Simulation summary

## intermediate in the aqueous cleavage of the Si-Br bond of Si(SiH3)3-Br (a cluster model of silicon after a halogen's etch) by HF, 6 further explicit waters, etchant at 1 mol/L, associative path; at this point: adduct
B3LYP-D4/C-PCM results
length of the Si–Br bond to the leaving group: 2.895 Å
new Si–F bond length: 1.747 Å
bond angle between the newly attached and departing groups: 180 degrees

## a-Ru60Al15O25, structure obtained by quenching the liquid
DFT-PBEsol results
remark: its elements have begun to separate, so it may depend on the cell's size; a learned potential made the glass
DOS at EF: 0.66 states/(eV atom)

## the reaction SiH3N(CH3)2* → SiH2N(CH3)2* + H* on Si-terminated PtSi(011) (axes b < a < c) precovered with 17.7 Pt per nm², 1.58 nm² cell
rev-vdW-DF2 results
remark: this method missed its lab check on clean surfaces' barriers; the saddle has no imaginary mode on a rigid slab
ETS − E(gas-phase reactant): -1.27 eV

## β-Si3N4(0001) with surface densities of 6.0 nm⁻² for NH2 and 6.0 nm⁻² for NH, band of the antisymmetric N-C stretch of CH3 bonded to N (one mode per cell) at the reacting site after the step N-H* + Mo(NtBu)2(NMe2)2 → N-Mo(NtBu)2(NMe2)* + HNMe2, lateral cell size 1.5 nm²
r2SCAN+rVV10 results
remark: not checked against measurements; the product may have lower forms
IR intensity per cell from the dynamic dipole normal to the surface: 0.3 km/mol

## a shorted capacitor of tetragonal (P4mm) PbTiO3 (001) between Cr(001) electrodes, 16 cation planes thick, ending in TiO2 below and PbO above, bcc Cr strained to fit the film, abrupt single-domain model, polarized away from the top interface
spin-polarized r2SCAN+rVV10 on geometries relaxed without spin results
remark: the same calculation in HSE06 missed its lab check; sensitive to the k-mesh; carriers spilled into the film in r2SCAN+rVV10, so barriers and fields reflect a pinned band edge, not the interface
EC − EF at the interface that the polarisation points away from: -0.11 eV
n-type Schottky barrier with polarisation pointing towards the interface: -0.15 eV
hole barrier Φh at the interface with negative bound polarization charge: 2.13 eV
p-type Schottky barrier with polarisation pointing towards the interface: 2.16 eV

## clean InP(110), etch step *PH2 + *PH → *P + PH3(g) (PH3 forming from PH2 and a neighbouring PH; once the site has reacted with 3 HF), lateral cell area of 1.47 nm²
r2SCAN+rVV10 results
remark: not checked against measurements; the initial surface may have a lower form; the reference surface relaxed to a lower form
ΔE to the separated products: 2.02 eV
reaction energy with the products still adsorbed: 0.93 eV

## 4H-carborundum, complex formed by B at the C position and Mg at the Si position (B_C–Mg_Si), on the hexagonal C and hexagonal Si sites, magnetic moment 0 μB in the +3 charge state and 1 μB in the +2 state, metastable configuration at charge +2
hybrid DFT (HSE06) results
remark: it has rearranged away from the named sites; the same atoms are lower as another defect; one charge is never the lowest (negative U)
mass-weighted atomic displacement between the relaxed +3 and +2 charge states: 1.30 amu^½ Å
largest atomic displacement between the +3 and +2 charge states: 0.12 Å

## a-In–Ga–Zn–O with cation ratio In:Ga:Zn = 2:1:3, O atom (bonded to 2 In, 1 Ga and 1 Zn; 3.38 Å from the defect) at interstitial H (charge +1; as a hydroxyl; nearest metals Ga at 2.4 Å, Zn at 2.6 Å, Zn at 2.7 Å, In at 2.7 Å and Ga at 3.0 Å)
LAK on r2SCAN geometries results
remark: such values missed their lab check; a learned potential made the glass
¹⁷O C_Q: 2.67 MHz

## a-In–Ga–Zn–O with cation ratio In:Ga:Zn = 1:3:6, Ga atom (bonded to 4 O at 1.81 to 1.86 Å), defect-free, melt-quenched sample 8
DFT (r2SCAN) results
remark: such values missed their lab check; a learned potential made the glass
NQCC C_Q for Ga-71: 17.6 MHz
electric field gradient asymmetry parameter: 0.57

## θ-CuAl2 [I4/mcm], Y on Cu's site
DFT-PBEsol results
remark: not checked against measurements
P_min, lowest principal value of the elastic dipole tensor Pij (P > 0 for expansion): 12.2 eV
intermediate eigenvalue of the elastic dipole tensor (positive for lattice expansion): 15.0 eV
elastic dipole tensor, max. principal value (> 0 for expansion): 26.4 eV

## gaseous GaMe(SiMe3), name: methyl(trimethylsilyl)gallium
G0W0@ωB97X-D3(BJ)//ωB97X-D3(BJ) results
remark: not checked against measurements
ionization energy of occupied level 1, counted from the highest, degenerate levels grouped: 6.6 eV
ionization energy of occupied level 2, counted from the highest, degenerate levels grouped: 8.6 eV
ionization energy of occupied level 3, counted from the highest, degenerate levels grouped: 9.1 eV
ionization energy of occupied level 4, counted from the highest, degenerate levels grouped: 10.9 eV
ionization energy of occupied level 5, counted from the highest, degenerate levels grouped: 12.3 eV
ionization energy of occupied level 6, counted from the highest, degenerate levels grouped: 12.9 eV

## the reaction CH2CH(CH2)O* + O* → CH2CH(CH)O* + OH* on Rh(100)
RPBE//rev-vdW-DF2 results
remark: not checked against measurements
reaction energy relative to isolated adsorbed species, without coadsorbate interactions: 0.03 eV

## reaction SiH3N(CH3)2* → N(CH3)2* + SiH3* on Ni/Si-terminated NiSi(111) precovered with 1.9 dmap per nm², 1.54 nm² cell, dmap: 1-dimethylamino-2-propoxide
optB88-vdW//rev-vdW-DF2 results
remark: the same calculation in rev-vdW-DF2 missed its lab check on clean surfaces' barriers; the layer has a lower arrangement that the search missed; any barrier to entering the layer is left out
ETS − E(gas-phase reactant): -0.70 eV

## hydrogenated amorphous SiC with 42 atomic percent hydrogen (simulated as Si40C44H60), reaction Si-Si + CH3OH → Si-OCH3 + H-Si of one molecule with one Si-Si bond, at a single 2.39 Å bond chosen to give a low transition state, with the attacked Si bonded to 2 C and 2 Si and the departing Si bonded to 1 H, 2 C and 1 Si at 98°, 116° and 116° to the bond
rev-vdW-DF2 on r2SCAN+rVV10 geometries results
remark: the same calculation in r2SCAN+rVV10 missed its lab check on reaction energies; the glass is a bond-switching model
ΔEr with respect to the isolated gas molecule and the empty glass host (exothermic if < 0): -0.21 eV

## gaseous BeMe, name: methylberyllium
G0W0@ωB97X-D3(BJ)//ωB97X-D3(BJ) results
remark: not checked against measurements
ionization energy of occupied level 1, counted from the highest, degenerate levels grouped: 7.9 eV
ionization energy of occupied level 2, counted from the highest, degenerate levels grouped: 11.4 eV
ionization energy of occupied level 3, counted from the highest, degenerate levels grouped: 11.8 eV
ionization energy of occupied level 4, counted from the highest, degenerate levels grouped: 14.0 eV
ionization energy of occupied level 5, counted from the highest, degenerate levels grouped: 22.0 eV

## Si(100)-(2×1):H with one H bonded to each Si of every dimer, gain peak (mostly the Si-H stretch of SiH bonded to three Si; the higher in wavenumber of 2 such) in the infrared difference spectrum (after less before, reacting groups only, field normal to the surface, 20 cm-1 line width) of the step Si-H* + Hf(NEt2)4 → Si-Hf(NEt2)3* + HNEt2, lateral cell size 1.2 nm²
r2SCAN+rVV10 results
remark: not checked against measurements; the product may have lower forms
per-cell gain in infrared absorption intensity, given as that of one equally tall line: 11 km/mol

## Si–Si oxidation by HO2⁻(aq) in silicon modeled as the Si(SiH3)(OH)2-SiH3 cluster, stepwise oxidative pathway, 1 M etchant, 2 added explicit waters
LC-ωPBE-D3(BJ)/SMD//B3LYP-D4 results
remark: this method missed its lab check
free energy of activation ΔG_act (25 °C, max. rise from reactants or any prior minimum): 36.7 kJ/mol
log10 of the pseudo-first-order Eyring rate constant per bond in s⁻¹ at 25 °C and 1 mol/L etchant: 6.4

## out-diffusion of nitrogen at the (100) face of molybdenum, 10.1 nitrogen adatoms per square nanometer (8 per cell), all left on the surface but the most weakly bound, which reaches its best buried site no deeper than 2.15 Å from its best site 2.15 to 4.3 Å down
RPBE on rescaled rev-vdW-DF2 geometries results
remark: not checked against measurements; not the effective barrier, as the route passes a lower minimum that would trap the atom
ETS − EIS without zero-point energy: 1.11 eV

## reaction Pt(CH3)3(Cp)* + O* → Pt(CH2)(CH3)2(Cp)* + OH* on Pt(111)
harmonic transition-state theory on rev-vdW-DF2 results
remark: this method missed its lab check on barriers; an adsorbate's ring lies on the surface, and has nearly left its metal
common logarithm of the rate constant of the back reaction in s⁻¹ per site, at 300 °C and unit coverages: -10.6

## α-In2Se3-type GaInSe3 QL, atomic order Se-Ga-Se-In-Se (bottom first), energy zero: polar form, fourfold metal down, structure: polarization reversed, lattice relaxed for this structure
r2SCAN+rVV10 results
remark: not checked against measurements
relative energy (polar phase set to zero): 451.68 meV per 5-atom cell

## sapphire (aluminum(III) oxide), complex formed by Y at the Al position and a vacant O site (Y_Al–Va_O), lowest-energy configuration for each charge state
hybrid DFT (HSE06) results
remark: not checked against measurements
charge-state transition level (+2/+1) referenced to the VBM: 3.37 eV
pressure coefficient of the (+2/+1) transition level relative to the valence band maximum: -18 meV/GPa
∂(E_CBM − ε(+2/+1))/∂P: 69 meV/GPa

## HF-mediated splitting of the Zr–O bond in the ZrF3-OSi(OH)3 cluster model of zirconium silicate in aqueous media, explicit solvation by 3 further H2O, 1 mol dm⁻³ etchant, mechanism in which the metal first coordinates the new ligand
ωB97M-V/C-PCM//B3LYP-D4 results
remark: this method missed its lab check; includes the metal's uptake of water; the metal may hold too few waters; forms with a further bridge, which can be much lower, were left out
G(product complex) − G(separated reactants) at 25 °C: -119.8 kJ/mol

## Pd-atom interstitial in amorphous SiCN:H film material with hydrogen concentration of 39 at.%, q = 0, cell-to-cell mean
DD-PBE0 on r2SCAN geometries results
remark: not checked against measurements; the glass is a bond-switching model
overall barrier to travel 10 Å from the most stable position: 1.49 eV

## a shorted capacitor of polar (Pca21) ZrO2 (001) between W(110) electrodes, 8 cation planes thick, bcc W strained to fit the film, abrupt single-domain model, polarization counted from cubic fluorite, with 1 O removed for each outermost cation at its top interface
r2SCAN+rVV10 results
remark: not checked against measurements; such voltages were far off in lab checks, mostly with the wrong sign
built-in bias Vbi (TE minus BE electron barrier, D = 0): -0.79 V

## inward diffusion of N at the Ir(100) surface, 1.7 N atoms/nm², from its most stable site up to 2.15 Å deep to that 2.15 to 4.3 Å deep
rev-vdW-DF2 results
remark: not checked against measurements; the real surface reconstructs, unlike this one; the saddle leads to a state with a displaced host atom; not the effective barrier, as the route passes a lower minimum that would trap the atom
ETS − EIS without zero-point energy: 2.54 eV

## O vacancy near the SiO2/4H-SiC interface on the polar basal-plane faces, 3.1 Å into the amorphous SiO2 from interface 1, the Si face, (0001), of 4H-SiC against SiO2, total charge 0, reaction: Si-Si + NH3 → Si-NH2 + H-Si
r2SCAN+rVV10 results
remark: one path at one site in one model; the bonds that change differ from those named; an end point may not be fully relaxed; the products have a lower arrangement; not checked against measurements
relative energy of the final state (zero: separated neutral site and NH3 gas molecule): -0.51 eV

## I-covered W(110) at a coverage of 10.6 I atoms/nm², starting from the clean surface, lateral cell area of 0.85 nm²
rev-vdW-DF2//r2SCAN+rVV10 results
remark: a rebuilt layer, which a real surface needn't reach; r2SCAN+rVV10 missed its lab check on level shifts
work function: 5.37 eV
change in surface work function compared with the surface before modification: 0.37 eV

## clean wurtzite ZnO(10-10), surface Zn atom (bonded to 3 O, and to O of the adsorbate; level with the adsorbate-free surface's top heavy atom; one of 4 alike) beside the adsorbed product of the step Ti(OiPr)4 → Ti(OiPr)3* + OiPr*, areal coverage of 0.75 per square nanometer
HSE06 ΔSCF on r2SCAN+rVV10 geometries results
remark: its lab check passed, but had no case like this; the product may have lower forms
Zn 2p3/2 CLS relative to the substrate component: 0.18 eV

## ZB gallium monoarsenide, complex formed by a Ga-on-As antisite and S at the As position (Ga_As–S_As), charge 0, spin 1/2, about C1 symmetry, nucleus: As with 4 Ga at 2.45 to 2.51 Å, 3.95 Å from the atom with the most spin
DD-PBE0 on HSE06 geometries results
remark: sensitive to the k-mesh
spin-up minus spin-down electron count in the atom's Voronoi cell: 0.060 electrons

## Dy2O3 [Ia-3], P on O's site
hybrid DFT (HSE06) results
shortest P–O bond length, q = +7: 1.53 Å
displacement of P from the lattice site in charge state +7: 1.95 Å

## m-hafnium(IV) oxide, complex formed by Si at the Hf position and Sn at the Hf position (Si_Hf–Sn_Hf), lowest-energy configuration for each charge state
DFT (r2SCAN) results
remark: not checked against measurements
relaxation volume in charge state 0: 2.8 Å3
strain derivative of the formation energy in charge state 0 under tensile biaxial strain in the (001) plane: 188 meV/%
dE_f/dε (uniaxial stress ∥ [100], tensile ε > 0, q = 0): 38 meV/%

## CH3CH2I(ads) → CH2CH2I(ads) + H(ads) on Ru(0001) at an O precoverage of 9.8 nm⁻², simulation cell of 1.02 nm² in the surface plane
harmonic transition-state theory on optB88-vdW//rev-vdW-DF2 results
remark: the same calculation in rev-vdW-DF2 missed its lab check on clean surfaces' barriers; the barrier may be too high, as the path starts above the reactants' lowest state; any barrier to entering the layer is left out
log10(reaction probability per collision from the gas) at 300 °C, site blocking by the layer ignored: -4.6